First-principles data

| Compound | Space group | Method | E_form [eV atom⁻¹] | experimental value |
|---|---|---|---|---|
| monoclinic Ag1 Cu1 Si1 Te4 Zn1 | Pc | r2SCANh | -0.28 | - |
| monoclinic Ca2 Ga1 In2 O8 Sc1 | Cm | hybrid DFT (HSE06) | -2.38 | - |
| monoclinic As4 O12 Si3 | C2 | r2SCAN+rVV10 | -2.10 | - |
| α-PbO2-type SnO2 | Pbcn | DFT (r2SCAN) | -1.85 | SnO2 (rutile, P42/mnm): formation enthalpy = -138.8 kcal/mol |
| orthorhombic Cu3 H4 Li1 | Pmn21 | hybrid DFT (HSE06) | -0.10 | - |
| hexagonal B1 Ir2 | P63/mmc | DFT-PBEsol | -0.16 | - |
| SrZnOTe | R3m | rev-vdW-DF2 | -1.72 | - |
| La3CI6 | P-1 | r2SCANh | -1.62 | - |
| rhombohedral Ca2 In1 Mg3 | R-3m | DFT (r2SCAN) | -0.27 | - |
| tetragonal Nb2 Se1 Tc1 | P4/nmm | DFT (r2SCAN) | -0.47 | - |
| FeCoNiSi2P4 | P-1 | DFT (r2SCAN) | -0.33 | - |
| Ag3SnGe3SiP6 | Fmm2 | r2SCAN+rVV10 | -0.09 | - |